Calculated properties

| Compound | Symmetry | measured | Theory | Result |
|---|---|---|---|---|
| MgFe2Cu6Ge4 | P6/mmm, hexagonal | - | r2SCAN | V/N 13.9 Å³/atom |
| Cs2PtO2 | Immm | - | r²SCAN+rVV10 | ρ_calc 8.17 g/cc; signed distance to the hull of all other phases (positive above) 40 meV per atom; crystal binding energy relative to isolated atoms 3.83 eV per atom |
| TiNiSi-type LaPtSn | - | - | r2SCAN | K_0 99 GPa |
| Y3Zn | Pm-3m, cubic | - | r2SCAN | rigidity modulus 21 GPa; Young's modulus E 56 GPa |
| NaLuHgF6 | P-62c, hexagonal | - | PBE0 | magnetization M 0.00 μB per atom |
| NaCoPO4 | P21, monoclinic | - | PBE | calculated band gap E_g 1.10 eV |
| Pb3HgBr6 | C2/m, monoclinic | - | HSE06 | calculated smallest direct band-gap energy E_g,dir 2.35 eV |
| CrO2 | I-42d, tetragonal | - | r2SCAN | current spin polarization along the optimal direction 0.0 %; largest altermagnetic splitting between spin-up and spin-down bands 0.00 eV; avg. altermagnetic splitting ΔE_avg 0.000 eV; energy gain of the most stable altermagnetic configuration over the lowest non-altermagnetic one -105.4 meV per magnetic atom |
| Cs2NiP2 | Cmcm, orthorhombic | - | r2SCAN | V/N 30.1 Å³/atom |
| Ti6OsSi | Pm-3, cubic | - | r2SCAN | heat of formation -0.40 eV per atom |
| Mn2Fe2O5 | C2/m, monoclinic | - | r2SCAN | magnetization M 0.00 μB per atom |
| Na2PtH4 | I4/mmm, tetragonal | - | r2SCAN | heat of formation -0.45 eV per atom |
| KLi2LaF6 | Fm-3m | - | HSE06 | heat of formation -3.44 eV per atom |
| POF3 | P-3m1, trigonal | POF3 (phase not stated): density = 1.7 g/cm³ (at the melting point) | PBE | ρ_calc 1.85 g/cc; crystal binding energy relative to isolated atoms 4.48 eV per atom |
| Tl2Sn2S5 | C2/c, monoclinic | - | PBE | heat of formation -0.35 eV per atom |
| CsAgF3 | I4/mcm, tetragonal | - | r²SCAN+rVV10 | rigidity modulus 23 GPa; Young's modulus E 59 GPa |